{"formula": "LaF3(0001)", "case": "ligand transfer F* + Al(CH3)3 → CH3* + AlF(CH3)2, which hands CH3 to a top La atom (originally bonded to 9 F; already with 1 CH3 in place of as many F), 1.33 nm² cell", "xc": "r2SCAN+rVV10", "remark": "this method missed its lab check on barriers; a higher saddle may lie on the way; a lower path may exist", "activation barrier relative to the adsorbed state [eV]": 1.67, "relative energy of the transition state, with the separated reactants as zero [eV]": 0.13, "reverse barrier from the adsorbed products [eV]": 0.39}
{"formula": "diamond cubic silicon", "case": "complex of substitutional N and Ni in an interstitial position, total spin moment of 0 μB in the +1 charge state and 1 μB in the 0 charge state, with a metastable structure in the 0 charge state", "xc": "HSE06", "remark": "a lower electronic state was found; such values missed their lab check", "FWHM at 0 K of the luminescence from electron capture by a centre of charge +1 [eV]": 0.12}
{"formula": "monoclinic boron carbide", "sg": "Cm", "case": "Pd in an interstitial position, Δμ_i = 0 for all elements, relative to the elemental phases", "xc": "HSE06", "remark": "a lower state may be missing; a hybrid suits this metal reservoir poorly; not checked against measurements", "formation energy for E_F in the middle of the band gap [eV]": 5.29, "favored charge state for the Fermi level at the gap center [e]": 0.00, "charge-state +2 formation energy (E_F at the VB maximum) [eV]": 4.45, "charge-state +1 formation energy (E_F at the VB maximum) [eV]": 4.62, "charge-state 0 formation energy (E_F at the VB maximum) [eV]": 5.29, "charge-state -2 formation energy (E_F at the VB maximum) [eV]": 11.94}
{"formula": "Σ7(321)[-111] symmetric tilt GB of CsCl-type NiAl with Ti replacing Al", "case": "with 1.09 solute atoms per square nanometre", "xc": "PBEsol + Landauer transport", "remark": "the same calculation in r2SCAN missed its lab check on pure metals' clean boundaries; may not be converged", "RA_doped − RA_clean [fΩ m²]": 0.151, "area-normalized resistance [fΩ m²]": 0.860, "electron reflection coefficient R (mean) [%]": 47.4, "Landauer conductance per unit cross-sectional area [×10¹⁵ S/m²]": 0.5511}
{"formula": "amorphous In-Ga oxide (In:Ga = 1:5)", "case": "O atom (bonded to 1 In and 2 Ga; 3.07 Å from the defect) at an O vacancy with two H 4.2 and 7.2 Å away (charge +2; as one H on metal and a hydroxyl; the missing O was bonded to 3 Ga; the metals nearest to the vacant site are Ga at 1.9 Å, Ga at 2.2 Å, Ga at 2.3 Å, Ga at 3.0 Å and Ga at 3.0 Å)", "xc": "r2SCAN", "remark": "such values missed their lab check; a learned potential made the glass", "¹⁷O quadrupole coupling constant (C_Q) [MHz]": 5.53, "asymmetry parameter η of the electric field gradient tensor": 0.35}
{"formula": "monoclinic zirconium dioxide", "sg": "P21/c", "case": "N dopant on an O site, oxygen site having 4 zirconium neighbours, mean distance 2.21 Å, excess of spin-up over spin-down worth 1 μB at charge 0 and 0 μB at charge -1, charge 0 relaxed to a metastable form", "xc": "HISS", "remark": "one charge is never the lowest (negative U)", "generalized coordinate change ΔQ, charge states 0/-1 [amu^½ Å]": 2.49, "peak atomic displacement for the 0/-1 charge-state pair [Å]": 0.18}
{"formula": "amorphous Ga-Zn oxide (Ga:Zn = 5:1)", "case": "O atom (bonded to 3 Ga; 3.93 Å from the defect) at an O vacancy (charge 0; the missing O was bonded to 3 Ga; nearest metals Ga at 1.5 Å, Ga at 1.6 Å, Ga at 2.1 Å, Ga at 3.6 Å and Ga at 3.7 Å)", "xc": "r2SCAN", "remark": "such values missed their lab check; a learned potential made the glass; the sign means little, as η is near 1", "¹⁷O quadrupole coupling constant (C_Q) [MHz]": -4.30, "asymmetry parameter η of the electric field gradient tensor": 0.96}
{"formula": "cubic indium(III) oxide", "case": "complex of a N dopant on an O site and a Zn dopant on an In site, charge +1, spin 1/2, on the In site with 6 O at a mean 2.19 Å, about C1 symmetry, nucleus: O with 1 N at 1.37 Å, 1 Zn at 2.15 Å and 1 In at 2.49 Å, 1.37 Å from the atom with the most spin", "xc": "DD-PBE0 on HSE06 geometries", "¹⁷O A_iso [MHz]": -28.1, "anisotropic part b of the ¹⁷O hyperfine interaction (A∥ = a_iso + 2b) [MHz]": -44.3, "quadrupolar coupling constant χ of oxygen-17 [MHz]": -10.9, "N↑ − N↓ in the atom's Voronoi cell [electrons]": 0.244}
{"formula": "amorphous In-Zn oxide (In:Zn = 1:3)", "case": "Zn atom (neighbours O at 1.93, 1.97, 2.06 and 2.09 Å; nearest metal Zn at 3.01 Å; 2.94 Å from the defect) at an O vacancy (charge +2; the missing O was bonded to 4 Zn; nearest metals Zn at 1.5 Å, Zn at 1.9 Å, Zn at 2.8 Å, Zn at 2.9 Å and Zn at 3.0 Å)", "xc": "HSE06 ΔSCF on r2SCAN geometries", "remark": "not checked against measurements; a learned potential made the glass; includes a lasting rearrangement of the glass; without the cell's charged background, about 0.2 eV higher per unit of positive charge", "Zn 2p XPS binding energy shift vs. the mean over Zn atoms in the defect-free film [eV]": 0.18}
{"formula": "gallium zinc oxide (amorphous, 2 Ga per 1 Zn)", "case": "Ga atom (neighbours O at 1.85, 1.86, 1.90 and 1.92 Å; nearest metal Ga at 2.87 Å; 1.82 Å from the defect) at an O vacancy (charge +2; the missing O was bonded to 2 Ga and 1 Zn; nearest metals Ga at 1.8 Å, Zn at 2.3 Å, Ga at 2.4 Å, Ga at 3.1 Å and Ga at 3.1 Å)", "xc": "LAK on r2SCAN geometries", "remark": "such values missed their lab check; a learned potential made the glass", "⁷¹Ga quadrupolar coupling constant C_Q [MHz]": 33.6, "asymmetry parameter η of the electric field gradient tensor": 0.13}
{"formula": "zinc-blende gallium antimonide", "case": "Ca dopant on a Ga site", "xc": "DD-RSH-CAM", "remark": "this method missed its lab check", "highest thermodynamically stable charge state [e]": 0.00, "q_min (lowest stable charge state) [e]": -1}
{"formula": "amorphous In-Ga-Zn-O (In:Ga:Zn = 2:1:3)", "case": "O atom (bonded to 1 In, 1 Ga and 2 Zn; 3.49 Å from the defect) at interstitial H (charge -1; as H on metal; nearest metals Zn at 1.6 Å, Zn at 1.7 Å, Zn at 2.8 Å, Zn at 2.8 Å and Ga at 3.0 Å)", "xc": "r2SCAN", "remark": "not checked against measurements; a learned potential made the glass; usually not the lowest form at this charge; without the cell's charged background, about 0.2 eV higher per unit of positive charge; with the core hole its sign may differ", "O 1s BE shift (initial state only) vs. mean O BE of the defect-free film [eV]": 0.80, "initial-state O 1s core-level shift (CLS) from the same atom's binding energy in the pristine structure [eV]": 0.22}